Calculated properties

La-doped t-HfO2 (P42/nmc, 12.5% cation substitution, 3.12% of O sites vacant for charge compensation, dopants filling successive cation planes normal to the polar-phase c axis) (σ = 0, Hf28La4O62 supercell) was studied in r2SCAN+rVV10 (remark: the tetragonal cell is distorted, and is tetragonal only on average), where its effective coordination of La atoms equals 7.3, its mean bond length of lanthanum atoms equals 2.438 angstrom, its effective coordination of Hf atoms equals 6.5, its mean bond length of hafnium atoms equals 2.131 angstrom, its effective coordination of O atoms equals 3.2 and its mean bond length of oxygen atoms equals 2.146 angstrom.

Within r2SCAN+rVV10, La-doped, O-deficient tetragonal HfO2 (P42/nmc) with La on 6.25% of cation sites and compensating vacancies on 1.56% of O sites (lattice-matched to the polar phase's (001) plane under 0% biaxial strain, own minimum-energy orientation, cation disorder from a single Hf30La2O63 SQS) (remark: the tetragonal cell is distorted, and is tetragonal only on average) is found to have an effective coordination of La atoms of 7.5, a mean bond length of lanthanum atoms of 2.435 angstrom, an effective coordination of Hf atoms of 6.6, a mean bond length of hafnium atoms of 2.135 angstrom, an effective coordination of O atoms of 3.3 and a mean bond length of oxygen atoms of 2.144 angstrom.

Within r2SCAN+rVV10, antipolar orthorhombic (Pbca) ZrO2 doped with 12.5 cat.% La, charge-compensated by oxygen vacancies on 3.12% of the O sites (lattice-matched to the polar phase's (111) plane under 0% biaxial strain, own minimum-energy orientation, cation disorder from a single Zr28La4O62 SQS) is found to have an effective coordination of La atoms of 7.1, a mean bond length of lanthanum atoms of 2.427 angstrom, an effective coordination of Zr atoms of 6.6, a mean bond length of zirconium atoms of 2.147 angstrom, an effective coordination of O atoms of 3.3 and a mean bond length of oxygen atoms of 2.162 angstrom.

Within r2SCAN+rVV10, monoclinic ZrO2, space group P21/c, with La on 12.5% and Mo on 6.25% of cation sites (no applied stress, one SQS realization with cell contents Zr26La4Mo2O64) (remark: the monoclinic phase is strongly distorted) is found to have an effective coordination of La atoms of 6.9, a mean bond length of lanthanum atoms of 2.402 angstrom, an effective coordination of Zr atoms of 6.1, a mean bond length of zirconium atoms of 2.126 angstrom, an effective coordination of Mo atoms of 5.3 and a mean bond length of molybdenum atoms of 1.890 angstrom.